Simulation summary

Y$_2$SSe$_2$ (space group R$\bar{3}$m, No. 166) by DFT (r2SCAN) -> hole effective mass (harmonic mean over directions) 1.010 m0
Bi$_2$VSbO$_8$ (space group I$\bar{4}$, No. 82) by mBEEF -> mean atomic volume 13.4 Å³/atom